First-principles data

single ruthenium adatom on rhodium (111) subjected to 1.5% in-plane biaxial compression | DFT (PBEsol) | shortest interatomic distance to Rh at the equilibrium adsorption site (lowest in energy): 2.39 Å | adatom height at the lowest-energy site, relative to the outermost atom of the clean surface: 1.83 Å | net Bader charge at the lowest-energy adsorption site: 0.20 e | magnitude of the adatom's Hirshfeld magnetic moment (spin only) at the lowest-energy site: 1.55 Bohr magnetons | E_hcp − E_fcc: -0.045 eV